Calculated properties

With DD-PBE0 on HSE06 geometries, we obtain for Re at an interstitial site (Reᵢ) in silicon-I (charge -1, spin 1, about Td symmetry, nucleus: Si with 4 Si at 2.36 Å, 6.08 Å from the atom with the most spin, mean of 24 alike) (remark: sensitive to the k-mesh) a Voronoi spin population of the atom of 0.006 electrons.